DFT results

InVO2F4 [P2/c] was studied in r2SCAN+rVV10, where its bulk modulus equals 38 GPa.
In experiments on FeOF (tetragonal, P42/mnm), the ordered moment is 4.8 μB (for Fe, neutron diffraction). Within r2SCAN+U, monoclinic FeOF [P2/m] is found to have a largest atomic moment of 4.00 μB, a magnetisation of 0.00 T and a lead of parallel spins over the best other order of -213 meV per magnetic atom.
Rb2CaSnO4 [Pbcm] was studied in r2SCAN+rVV10, where its density equals 5.21 g/cm³, its energy above competing phases equals 8 meV/atom and its cohesive energy equals 4.50 eV/atom.
a (010)-oriented orthorhombic MgIr5PtZnGa4 surface [Imm2] was studied in r2SCAN meta-GGA, where its adsorption energy of whole H2O in r2SCAN equals -0.75 eV.
Th2TeSe [R-3m] was studied in r2SCAN+rVV10, where its bulk modulus equals 92 GPa.
Within r2SCAN meta-GGA, triclinic Mo3(P2O7)2 [P-1] is found to have a largest atomic moment of 2.45 μB, a magnetisation of 0.00 T and a lead of parallel spins over the best other order of -8 meV per magnetic atom.
Within r2SCAN meta-GGA, triclinic KMo2O4 [P-1] is found to have a density of 5.08 g/cm³, an energy above competing phases of 32 meV/atom and a cohesive energy of 5.40 eV/atom.
Within r2SCAN+rVV10, monoclinic GeV2O7 [C2/m] is found to have a formation energy of -2.21 eV per atom.